DFT results

Formula; Space group; Case; Theory; Remark; Result
SiF/Rh(100); -; -; optB88-vdW//rev-vdW-DF2; the same calculation in rev-vdW-DF2 missed its lab check; formation energy (against HF(g), SiH4(g) and H2(g)) -3.75 eV
Al(CH3)2 adsorbed on Al-terminated Al3Ti(110) precovered with 3.6 N(CH3)2 per nm²; -; 1.4 nm² cell; rev-vdW-DF2; "this method missed its lab check on clean surfaces; the layer rearranges into a higher form than its reference, and a lower one may exist; an adsorbed state may be short-lived"; "formation energy (against Al(s), CH4(g) and H2(g)) 0.91 eV; change in adsorption energy from the clean surface (positive if weaker) 0.45 eV"
atomic H adsorbed on Ru(10-15) precovered with 23.6 B per nm²; -; 1.35 nm² cell; r2SCAN+rVV10//rev-vdW-DF2; "the same calculation in rev-vdW-DF2 missed its lab check on clean surfaces; the search may have missed a lower arrangement of the layer"; "formation energy (against H2(g)) -0.75 eV; change in adsorption energy from the clean surface (positive if weaker) 0.01 eV"
Ni2Al3; P-3m1; neutral Ni vacancy; PBEsol on r2SCAN geometries; not checked against measurements; formation energy (against bulk Ni) 2.05 eV
atomic hydrogen adsorbed on the Si-terminated (10-12) surface of NbSi2 with 7.8 preadsorbed fluorine atoms per nm²; -; supercell area of 1.53 nm²; RPBE//rev-vdW-DF2; "the same calculation in rev-vdW-DF2 missed its lab check on clean surfaces; the surface itself rearranges; the layer has a lower arrangement that the search missed"; "formation energy (against H2(g)) -0.10 eV; change in adsorption energy from the clean surface (positive if weaker) 0.21 eV"
CHNH adsorbed on the Al/Cu-terminated (001) surface of η2-CuAl, indexed with b < c < a; -; -; RPBE//rev-vdW-DF2; the same calculation in rev-vdW-DF2 missed its lab check; formation energy (against CH4(g), NH3(g) and H2(g)) 1.49 eV
Mo(CH3C(CH2)(CH3)N)((CH3)3CN) adsorbed on Mo/Si-terminated tetragonal MoSi2(110); -; -; RPBE//rev-vdW-DF2; the same calculation in rev-vdW-DF2 missed its lab check; formation energy (against Mo(s), CH4(g), NH3(g) and H2(g)) 7.95 eV
Cl on O's site in amorphous In-Zn oxide (In:Zn = 1:3); -; at an O site originally bonded to Zn at 1.92 Å, Zn at 2.15 Å, In at 2.17 Å, In at 2.43 Å, Fermi level at the conduction band minimum, against ½Cl2 and ½O2; HSE06; "a learned potential made the glass; not checked against measurements; one site in one model; includes a lasting rearrangement of the glass"; formation energy (charge +1) 1.32 eV
H_i near the SiO2/Al0.25Ga0.75N interface, both polar faces of Al0.25Ga0.75N; -; 1.5 Å into the amorphous SiO2 from interface 1, the metal face, (0001), of Al0.25Ga0.75N against SiO2, bonded to 1 O at charge +1, bonded to 1 Ga at charge -1, Fermi level at the VBM of Al0.25Ga0.75N, against H2 molecules; r2SCAN; "one site in one model; not checked against measurements"; "formation energy (charge +1) -1.80 eV; formation energy (charge -1) 2.00 eV"
CCHCHCHCH ring adsorbed on Al/Ru-terminated RuAl(110); -; -; optB88-vdW//rev-vdW-DF2; the same calculation in rev-vdW-DF2 missed its lab check; formation energy (against CH4(g) and H2(g)) 5.03 eV
an interstitial O2 molecule in amorphous In-Ga-Zn oxide (In:Ga:Zn = 1:1:2); -; at a site beside a void where it rests at charge 0 as a triplet O2 molecule, with O bonded to Zn at 2.38 Å, Zn at 2.41 Å, and O bonded to no metal, Fermi level at the conduction band minimum, against O2 gas; DD-PBE0; "a learned potential made the glass; not checked against measurements, and a related check on crystals missed; without dispersion; one site in one model"; "formation energy (charge 0) 1.77 eV; formation energy (charge -1) 0.71 eV; formation energy (charge -2) -0.46 eV"
near-interface C interstitial in nitrided SiO2/4H-SiC on the polar faces; -; 5.6 Å into the amorphous SiO2 from interface 2, the C face, (000-1), of 4H-SiC against nitrided SiO2, bonded to 2 O + 1 Si at charge +2, bonded to 1 O + 2 Si at charge -2, Fermi level at the VBM of 4H-SiC, against graphite; r2SCAN; "one site in one model; includes a wider rearrangement of the stack; its rebonding leaves an atom further out short of a bond; involves a charge that breaks a bond of the interface's own; not converged with the cell's size; not checked against measurements"; formation energy (charge -2) 8.81 eV
SiF on Si-terminated tetragonal WSi2(112) with 16.9 preadsorbed Si atoms/nm²; -; supercell area of 1.24 nm²; RPBE//rev-vdW-DF2; "the same calculation in rev-vdW-DF2 missed its lab check on clean surfaces; the surface itself rearranges; the layer rearranges into a lower form than its reference"; "formation energy (against HF(g), SiH4(g) and H2(g)) -1.50 eV; change in adsorption energy from the clean surface (positive if weaker) -0.64 eV"
Ta((CH3)3CN)(HN(CH3)2)(NH) adsorbed on N-terminated ε-TaN(10-11); -; -; optB88-vdW//rev-vdW-DF2; the same calculation in rev-vdW-DF2 missed its lab check; formation energy (against Ta(s), CH4(g), NH3(g) and H2(g)) -0.42 eV
BH2* on N(CH3)2-precovered Mo(110), 2.7 N(CH3)2 nm⁻²; -; supercell area of 1.12 nm²; optB88-vdW//rev-vdW-DF2; the same calculation in rev-vdW-DF2 missed its lab check on clean surfaces; "formation energy (against BH3(g) and H2(g)) -2.38 eV; change in adsorption energy from the clean surface (positive if weaker) -0.07 eV"
interstitial hydrogen near the interface between amorphous La2O3 and the underlying amorphous SiO2; -; 5.3 Å from interface 2 in a-La2O3, bonded to 1 O for q = +1 and to 3 La for q = -1, EF at the VBM of a-La2O3, relative to H2 molecules; HSE06; "one site in one model; not checked against measurements"; formation energy (charge +1) -3.31 eV
interstitial O in amorphous In-Ga-O with an In/Ga atomic ratio of 1/1; -; site hosting a peroxo group at defect charge 0, one O neighboring Ga at 1.90 Å and In at 2.18 and 2.53 Å, its partner In at 2.13 and 2.43 Å, Fermi level at the bottom of the conduction band, with respect to 1/2 O2; HSE06 (relaxed in HSE06); "a learned potential made the glass; not checked against measurements, and a related check on crystals missed; one site in one model; a lower form of another sort isn't counted"; formation energy (charge -1) 0.39 eV
O interstitial (O_i) near the interface, o-Hf0.5Zr0.5O2(100) on a-SiO2; -; 0.1 Å into the orthorhombic Hf0.5Zr0.5O2 from interface 1, bonded to 2 Hf + 1 Zr at charge +1, bonded to 1 Hf + 1 Si + 1 Zr at charge -2, Fermi level at the VBM of orthorhombic Hf0.5Zr0.5O2, against O2 molecules; r2SCAN; "one site in one model; the defect moves or rebonds away from this site; not checked against measurements"; "formation energy (charge +1) -0.09 eV; formation energy (charge 0) 0.88 eV; formation energy (charge -1) 2.60 eV; formation energy (charge -2) 3.41 eV"
interstitial H atom near the interface of Al2SiO5 with GaN(0001); -; depth 2.8 Å in a-Al2SiO5 from interface 2 (N-face GaN (000-1) against Al2SiO5), coordinated by 1 O at q = +1, by 1 Al at q = -1, EF = E_VBM(GaN), H2-molecule reference; HISS; "one site in one model; not checked against measurements"; "formation energy (charge 0) 2.34 eV; formation energy (charge -1) 4.26 eV"
H* on Ir(211) at an acac* precoverage of 2.2 nm⁻²; -; 1.82 nm² cell, acac: acetylacetonate; optB88-vdW//rev-vdW-DF2; the same calculation in rev-vdW-DF2 missed its lab check on clean surfaces; formation energy (against H2(g)) -0.41 eV
Ge on Si's site near the interface of SiO2 on Si0.75Ge0.25(110) strained to Si; -; 0.6 Å into the amorphous SiO2 from interface 1, at a site bonded to 4 O, Fermi level at the VBM of Si0.75Ge0.25, against Ge and Si; HISS; "one site in one model; not checked against measurements"; formation energy (charge 0) 3.31 eV
Al(EtCp)I adsorbed on Al-terminated NiAl(100); -; -; RPBE//rev-vdW-DF2; "the same calculation in rev-vdW-DF2 missed its lab check; an adsorbate's ring lies on the surface, and has nearly left its metal"; formation energy (against Al(s), CH4(g), HI(g) and H2(g)) 6.14 eV
As_Ga near the Al2O3/In0.5Ga0.5As(110) interface; -; 5.0 Å into the In0.5Ga0.5As from interface 2, the lower (110) face of In0.5Ga0.5As against Al2O3, at a site bonded to 4 As, Fermi level at the VBM of In0.5Ga0.5As, against grey As and α-Ga; r2SCAN; "one site in one model; not checked against measurements"; "formation energy (charge +2) 2.10 eV; formation energy (charge +1) 1.95 eV; formation energy (charge 0) 2.13 eV"
interstitial H near the interface of ZrO2/SiO2 on Si(001); -; 1.0 Å into the amorphous ZrO2 from interface 3, the second interface of SiO2 with ZrO2, bonded to 1 O at charge +1, bonded to 2 Zr at charge -1, Fermi level at the VBM of Si, against H2 molecules; HISS; "one site in one model; not checked against measurements"; formation energy (charge +1) -0.30 eV